Crystal & System & Theory & Remark & ΔE$_{ads}$ relative to the clean surface (positive = weaker adsorption) [eV] \\
\hline
Ti(N(CH3)2)2Cl2 adsorbed on Si-terminated C54-TiSi2(111) precovered with 17.6 Si per nm² & in-plane cell area 1.36 nm² & optB88-vdW//rev-vdW-DF2 & the same calculation in rev-vdW-DF2 missed its lab check on clean surfaces; the surface itself rearranges; the layer rearranges into a lower form than its reference; the layer has a lower arrangement that the search missed; the search may have missed a lower arrangement of the layer; it binds differently on the clean surface & 0.83 \\
NH$_3$ adsorbate on Ir(111) precovered with acetylacetonate (acac) at an areal density of 3.1 nm⁻² & 1.61 nm² cell, acac: acetylacetonate & rev-vdW-DF2 & this method missed its lab check on clean surfaces; the layer rearranges into a higher form than its reference, and a lower one may exist; the layer has a lower arrangement that the search missed; the search may have missed a lower arrangement of the layer; the clean surface's cell may differ in width & 0.47 \\
adsorbed N$_2$ on a ruthenium (0001) surface already covered with 1.3 ethylbenzene molecules per square nanometer & 1.59 nm² cell, PhEt: ethylbenzene & r2SCAN+rVV10//rev-vdW-DF2 & the same calculation in rev-vdW-DF2 missed its lab check on clean surfaces; the clean surface's cell may differ in width & 0.03 \\
MoCp(CO)2(NO) adsorbed on Mo(110) precovered with 11.4 O per nm² & in-plane cell area 1.75 nm² & RPBE//rev-vdW-DF2 & the same calculation in rev-vdW-DF2 missed its lab check on clean surfaces; the layer rearranges into a higher form than its reference, and a lower one may exist; an adsorbed state may be short-lived; it may split as it lands; the layer has a lower arrangement that the search missed & 3.42 \\
NH$_3$ adsorbed on the (111) face of rhodium already covered with 1.3 cyclopentadienyl ligands per square nanometer & in-plane cell area 1.57 nm² & optB88-vdW//rev-vdW-DF2 & the same calculation in rev-vdW-DF2 missed its lab check on clean surfaces; the clean surface's cell may differ in width & 0.16 \\
Cu(dmap)2 adsorbed on Al-terminated θ-CuAl2(001) precovered with 3.8 CH3 per nm² & 1.83 nm² cell, dmap: 1-dimethylamino-2-propoxide & optB88-vdW//rev-vdW-DF2 & the same calculation in rev-vdW-DF2 missed its lab check on clean surfaces; the surface itself rearranges; the layer rearranges into a higher form than its reference, and a lower one may exist; the search may have missed a lower arrangement of the layer; it binds differently on the clean surface & 0.00 \\
MoF$_6$ adsorbed on the Mo-precovered (19.4 nm⁻²), Si-terminated (112) surface of tetragonal MoSi$_2$ & in-plane cell area 1.24 nm² & optB88-vdW//rev-vdW-DF2 & the same calculation in rev-vdW-DF2 missed its lab check on clean surfaces; the surface itself rearranges; the layer rearranges into a lower form than its reference; an adsorbed state may be short-lived; a ligand has nearly left the adsorbed molecule; it binds differently on the clean surface & -2.77 \\
SiH3 adsorbed on Si-terminated NiSi2(111) precovered with 3.3 acac per nm² & 1.54 nm² cell, acac: acetylacetonate & rev-vdW-DF2 & this method missed its lab check on clean surfaces; the clean surface's cell may differ in width & 0.18 \\